DFT results

With HSE06 ΔSCF on r2SCAN geometries, we obtain for an In atom (with a share of the trapped electrons; neighbours O at 2.14, 2.32, 2.46 and 2.47 Å; nearest metal Zn at 3.04 Å; 2.65 Å from the defect) at interstitial H (charge -1; as a hydroxyl; nearest metals Zn at 2.3 Å, Zn at 2.5 Å, Zn at 2.6 Å, In at 2.7 Å and Ga at 3.3 Å) in amorphous InGaZnO4 (remark: not checked against measurements; a learned potential made the glass; it may ionize in a larger cell; metals trap two of the electrons, and in HSE06 such forms are almost never as stable as charge +1; without the cell's charged background, about 0.2 eV higher per unit of positive charge) an In 3d core-level binding energy shift relative to the In average in the defect-free film of -0.87 eV. With HSE06 ΔSCF on r2SCAN geometries, we obtain for an In atom (neighbours O at 2.14, 2.20, 2.21, 2.33, 2.41 and 2.48 Å; H at 1.84 Å; nearest metal In at 3.33 Å; 1.84 Å from the defect) at interstitial H (charge -1; as H on metal; nearest metals In at 1.8 Å, In at 2.0 Å, Ga at 2.8 Å, In at 3.0 Å and Ga at 3.7 Å) in amorphous InGaO_x (In/Ga = 3/1) (remark: not checked against measurements; a learned potential made the glass; usually not the lowest form at this charge; without the cell's charged background, about 0.2 eV higher per unit of positive charge) an In 3d core-level binding energy shift relative to the In average in the defect-free film of -0.29 eV.